Simulation summary

Task: estimate the PBEsol result for boron subarsenide (B$_{6}$As) (remark: without LO-TO splitting).
Answer: highest zone-center phonon frequency 1018 cm⁻¹

Q: What does SevenNet-l3i5 (machine-learned potential) give for La3Cu4Al4 [I-43m] (remark: without LO-TO splitting)?
A: The highest zone-center phonon frequency is 374 cm⁻¹.

Task: estimate the PBEsol result for Zr$_{2}$CoRuSi$_{2}$ [C2/m, No. 12] (remark: without LO-TO splitting).
Answer: highest zone-center phonon frequency 406 cm⁻¹

Task: estimate the SevenNet-l3i5 (machine-learned potential) result for Ti$_{5}$CuAl$_{4}$ [P4/mmm, No. 123] (remark: without LO-TO splitting).
Answer: highest zone-center phonon frequency 322 cm⁻¹

Task: estimate the HSE06 result for Ba$_{2}$CoAgN [P4/mmm, No. 123] (remark: without LO-TO splitting).
Answer: highest zone-center phonon frequency 736 cm⁻¹

Task: estimate the SevenNet-l3i5 (machine-learned potential) result for Tl$_{4}$F$_{3}$Br [Pmmm, No. 47] (remark: without LO-TO splitting).
Answer: highest zone-center phonon frequency 195 cm⁻¹

Q: What does PET-OMat-S (machine-learned potential) give for Mn$_{4}$FeCoAl$_{6}$ [Amm2, No. 38] (remark: without LO-TO splitting)?
A: The highest zone-center phonon frequency is 383 cm⁻¹.

Q: What does PET-OMat-S (machine-learned potential) give for Ni$_{2}$CuIn [P4/mmm, No. 123] (remark: without LO-TO splitting)?
A: The highest zone-center phonon frequency is 240 cm⁻¹.